DFT results

r2SCAN on r2SCAN+rVV10 geometries run on 2H polytype of MoSe2 (P63/mmc) with tellurium replacing 6.25% of the selenium (2.0×10²¹ dopant atoms per cm³), layered crystal in bulk form, neutral dopant superlattice, r2SCAN+rVV10 cell parameters of the undoped host, SOC excluded (remark: not checked against measurements) finished: valence-band shift ΔE_v relative to the undoped crystal, aligned at the host cores = 0.022 eV, unfolded weight at the valence band edge E_v = 98 %, tellurium character of the valence band edge = 1.2 %, doping-induced conduction band edge shift (aligned at the host cores) = -0.029 eV, Bloch character retained by the conduction band edge = 98 %, Te-projected weight of the conduction-band edge = 4.1 %
HSE06 on r2SCAN geometries run on monoclinic β-Ga2O3 (C2/m) with 4.17% of the Ga atoms replaced by As (1.6×10²¹ cm⁻³), neutral impurity under periodic boundary conditions, site surrounded by 6 O, site-symmetry group m (C_s), cell held at the undoped r2SCAN lattice, without spin-orbit coupling (remark: not checked against measurements; another form is close in energy, and other methods may prefer it) finished: valence-band shift ΔE_v relative to the undoped crystal, aligned at the host cores = -0.037 eV, unfolded weight at the valence band edge E_v = 94 %, arsenic character of the valence band edge = 0.0 %
LAK on r2SCAN geometries run on magnesium-doped c-BN (F-43m) (Mg on 6.25% of B sites, 5.3×10²¹ Mg atoms per cm³), periodic neutral impurities, r2SCAN lattice of the undoped host, spin-orbit coupling neglected (remark: not checked against measurements) finished: valence-band shift ΔE_v relative to the undoped crystal, aligned at the host cores = 0.351 eV, unfolded weight at the valence band edge E_v = 74 %, magnesium character of the valence band edge = 2.8 %, doping-induced conduction band edge shift (aligned at the host cores) = 0.044 eV, Bloch character retained by the conduction band edge = 95 %, Mg-projected weight of the conduction-band edge = 4.6 %
HSE06 on r2SCAN geometries run on phosphorus-doped GaAs (F-43m) with a dopant concentration of 6.9×10²⁰ atoms/cm³ (3.12% of the arsenic replaced), periodic neutral impurities, r2SCAN lattice of the undoped host, spin-orbit coupling neglected (remark: not checked against measurements) finished: valence-band shift ΔE_v relative to the undoped crystal, aligned at the host cores = -0.014 eV, unfolded weight at the valence band edge E_v = 100 %, phosphorus character of the valence band edge = 1.9 %, doping-induced conduction band edge shift (aligned at the host cores) = -0.004 eV, Bloch character retained by the conduction band edge = 100 %, P-projected weight of the conduction-band edge = 1.8 %
TASK on r2SCAN geometries run on monoclinic β-Ga2O3 (C2/m) with 4.17% of the Ga atoms replaced by Bi (1.6×10²¹ cm⁻³), neutral impurity under periodic boundary conditions, site surrounded by 6 O, site-symmetry group m (C_s), cell held at the undoped r2SCAN lattice, without spin-orbit coupling (remark: not checked against measurements) finished: valence-band shift ΔE_v relative to the undoped crystal, aligned at the host cores = -0.014 eV, unfolded weight at the valence band edge E_v = 90 %, bismuth character of the valence band edge = 0.3 %
LAK on r2SCAN geometries run on silicon-doped InSb (F-43m) with a dopant concentration of 2.3×10²⁰ atoms/cm³ (1.56% of the indium replaced), neutral dopant repeated periodically, cell clamped at the dopant-free r2SCAN+rVV10 lattice, SO coupling ignored (remark: not checked against measurements) finished: valence-band shift ΔE_v relative to the undoped crystal, aligned at the host cores = -0.021 eV, unfolded weight at the valence band edge E_v = 98 %, silicon character of the valence band edge = 0.1 %, doping-induced conduction band edge shift (aligned at the host cores) = -0.103 eV, Bloch character retained by the conduction band edge = 89 %, Si-projected weight of the conduction-band edge = 2.4 %
TASK on r2SCAN geometries run on Zn2SnO4 (P4122) with Si on 6.25% of the Sn sites (7.7×10²⁰ cm⁻³), periodic array of neutral dopants, at the undoped r2SCAN lattice, no spin-orbit coupling (remark: not checked against measurements) finished: valence-band shift ΔE_v relative to the undoped crystal, aligned at the host cores = 0.015 eV, unfolded weight at the valence band edge E_v = 98 %, silicon character of the valence band edge = 0.0 %, doping-induced conduction band edge shift (aligned at the host cores) = 0.022 eV, Bloch character retained by the conduction band edge = 100 %, Si-projected weight of the conduction-band edge = 0.5 %
HSE06 on r2SCAN geometries run on AlAs (F-43m) with 6.25% of the As atoms replaced by O (1.4×10²¹ cm⁻³), neutral impurities periodically arranged on sites of 3m symmetry, undoped crystal's r2SCAN cell dimensions, no spin-orbit interaction (remark: not checked against measurements) finished: valence-band shift ΔE_v relative to the undoped crystal, aligned at the host cores = -0.058 eV, unfolded weight at the valence band edge E_v = 79 %, oxygen character of the valence band edge = 1.0 %, exchange splitting of the valence band maximum (minority minus majority spin) = 0.027 eV, doping-induced conduction band edge shift (aligned at the host cores) = 0.106 eV, Bloch character retained by the conduction band edge = 86 %
LAK on r2SCAN geometries run on ZnO (space group P63mc) doped with 1.2×10²¹ cm⁻³ Pb (2.78% of the Zn sublattice), periodic neutral impurities, r2SCAN lattice of the undoped host, spin-orbit coupling neglected (remark: not checked against measurements) finished: valence-band shift ΔE_v relative to the undoped crystal, aligned at the host cores = 0.016 eV, unfolded weight at the valence band edge E_v = 93 %, lead character of the valence band edge = 0.1 %
LAK on r2SCAN geometries run on thallium-doped InP (F-43m) with a dopant concentration of 6.1×10²⁰ atoms/cm³ (3.12% of the indium replaced), neutral dopant repeated periodically, cell clamped at the dopant-free r2SCAN+rVV10 lattice, SO coupling ignored (remark: not checked against measurements) finished: valence-band shift ΔE_v relative to the undoped crystal, aligned at the host cores = 0.016 eV, unfolded weight at the valence band edge E_v = 100 %, thallium character of the valence band edge = 1.0 %, doping-induced conduction band edge shift (aligned at the host cores) = -0.068 eV, Bloch character retained by the conduction band edge = 95 %, Tl-projected weight of the conduction-band edge = 5.4 %
DFT (r2SCAN) run on cubic SrTiO3 (Pm-3m) with Ce on 6.25% of the Sr sites (1.0×10²¹ cm⁻³), periodic array of neutral dopants, at the undoped r2SCAN lattice, no spin-orbit coupling (remark: not checked against measurements; forms that distort the whole host were lower) finished: valence-band shift ΔE_v relative to the undoped crystal, aligned at the host cores = -0.062 eV, unfolded weight at the valence band edge E_v = 99 %, cerium character of the valence band edge = 0.4 %, exchange splitting of the valence band maximum (minority minus majority spin) = 0.000 eV, doping-induced conduction band edge shift (aligned at the host cores) = 0.059 eV, Bloch character retained by the conduction band edge = 100 %
HSE06 on r2SCAN geometries run on β-Ga2O3 (C2/m) with Y on 8.33% of the Ga sites (3.2×10²¹ cm⁻³), periodic array of neutral dopants, site beside 6 O, at the undoped r2SCAN lattice, no spin-orbit coupling (remark: not checked against measurements) finished: valence-band shift ΔE_v relative to the undoped crystal, aligned at the host cores = -0.046 eV, unfolded weight at the valence band edge E_v = 87 %, yttrium character of the valence band edge = 0.6 %, doping-induced conduction band edge shift (aligned at the host cores) = 0.268 eV, Bloch character retained by the conduction band edge = 87 %, Y-projected weight of the conduction-band edge = 1.9 %